{"compound": "Si(001) with an overlayer of HfO2", "system": "added Sb atom (bonded to 3 Si at 2.55 to 2.65 Å and 1 Hf at 3.34 Å; 0.3 Å into the Si from the interface) at a Si dangling bond (backed by three Si) with Sb in place of the Si (charge 0; 0.3 Å into the Si from the interface) in a stack", "method": "r²SCAN ΔSCF on HSE06 geometries", "remark": "atoms' shifts narrowly missed their lab check; one small model of the interface", "difference of the Sb 3d binding energy from that of gaseous SbH3 (the solid's counted from the valence band maximum of Si, and the gas's from the vacuum level) [eV]": -7.80}